Computed values

| crystal | space group | case | theory | remark | net magnetic moment [μB per atom] |
|---|---|---|---|---|---|
| FeRbCl₃ | Pm3̄m | - | LDA+U | - | 0.00 |
| FeYB | P4/nmm | +3% biaxial strain parallel to (001) | MS1 | - | 0.35 |
| TiIn2AlO6 | R3 | -2% biaxial strain in the (0001) plane | LDA | - | 0.08 |
| VLuPO | Pmma | with the lattice vectors of LuVAsO | r2SCAN+D3(BJ) | - | 0.00 |
| InPu | P4/mmm | - | PBEsol+D3(BJ)-ATM | - | 2.79 |
| TaFe4Cd | F-43m | - | TPSS | - | 1.10 |
| In₂AuNi₁₁Sc₂ | I4/mmm | - | PBEsol | - | 0.08 |
| Mn₂Cl₂BrI | R3m | uniaxial strain ε = +0.5% along [0001] | HSE06 | - | 1.67 |
| USiS | P4/nmm | +1.6% biaxial strain parallel to (001) | r2SCAN | - | 0.75 |
| ZnFe₄Ti | F4̄3m | +1.6% biaxial strain parallel to (110) | PBEsol | doubtful | 0.95 |
| AlCoCuMn | F4̄3m | - | r2SCAN+rVV10 | - | 1.29 |
| CoIrRu₄ | P3m1 | uniaxial strain ε = -2.4% along [112̄0] | PBEsol+SOC | - | 0.20 |
| Li2RuO3 | Immm | - | PBEsol | - | 0.10 |
| Co2Cu7Sn3 | Imm2 | - | LDA | - | 0.00 |
| triuranium octoxide | P3̄1m | applied [11̄00]–[112̄0] shear of +5.4% | HSE06 | - | 0.18 |
| CdFe₂Ti | P4/mmm | - | LDA | doubtful | 0.65 |